Crystal, Case, Theory, Remark, Atoms-in-molecules (AIM) charge of the reacting Cu atom at the transition state [e], Atoms-in-molecules (AIM) charge of the reacting C atom at the transition state [e], Atoms-in-molecules (AIM) charge of the reacting H atom at the transition state [e]
bare Cu(111), "reaction Mn(EtCp)2 → C14H17Mn* + H* (by C-H scission; Mn(EtCp)2 = bis(ethylcyclopentadienyl)manganese), 0.88 nm² cell", r2SCAN+rVV10, crowded by its periodic images, 0.15, -0.26, -0.08